Calculated properties

r2SCAN predicts that zirconium orthogermanate (P4/nbm) (remark: doubtful) has a hole mass (harmonic mean over directions) of 2.147 m_e.
MVS gives a barium-on-potassium substitution (8-fold site) in K2P3 (Fddd) (1 in 16) a calculated widest gap near the Fermi level of 1.208 eV and a calculated gap between filled and empty levels of 0.000 eV.
PET-OMat-S (machine-learned potential) gives La6ZnIn5 (Cmmm) (remark: without LO-TO splitting) a highest zone-center phonon frequency of 135 cm⁻¹.
PBEsol predicts that Sc substituting for Ta in monoclinic LaTaO4 (P21/c) (1 in 4) has a substitution energy of 3.98 eV.
r2SCAN gives a neutral iron vacancy in WFe4Zn (F-43m) (24-atom cell, from the pure elements) a formation energy of 1.48 eV.
HSE06 predicts that a neutral cadmium vacancy (site 1 of 2) in Cd3S2Se (Immm) (30-atom cell) has a calculated widest gap near the Fermi level of 1.013 eV and a calculated gap between filled and empty levels of 0.000 eV.
TASK gives Ag substituting for Mg (site 1 of 2) in Mg3MoN4 (Pmn21) (1 in 12) a net spin moment of the cell of 1 μB and a largest spin moment on one atom of 0.251 μB.
PBEsol predicts that the (110) surface of La4CuZn (P4/mmm) (10.5 Å film) has a density of states within about 0.2 eV of the Fermi level of 1.218 states/eV per atom.
r2SCAN+SOC predicts that Cd substituting for Al in Hf6PtAl2 (P-62m) (1 in 6) (remark: doubtful: it includes the strain energy of another functional's geometry) has a substitution energy of 1.36 eV.
r2SCAN predicts that a ruthenium-on-germanium substitution in chalcopyrite magnesium germanium diarsenide (1 in 8) has a substitution energy of 1.18 eV.
SevenNet-l3i5 (machine-learned potential) gives a Mg2AuAg(110) slab (Fm-3m) (18.5 Å film) a surface energy of 0.66 J/m².
HISS predicts that the (11-20) surface of BaMoF6 (R-3m) (3.7 Å film) has an ionization potential of 7.60 eV.